DFT results

wurtzite AlN, molybdenum dopant on an aluminum site (Mo_Al), charge state -1, 4 unpaired electrons | DFT-r2SCAN (remark: rough, as an atom is too loosely held to be harmonic) | stretching force constant between Mo and N (the nearest N) 10.5 eV/Å² | stretching force constant between Mo and N (the 2nd nearest N) 10.4 eV/Å² | stretching force constant between Mo and N (the 3rd to 4th nearest N) 6.0 eV/Å²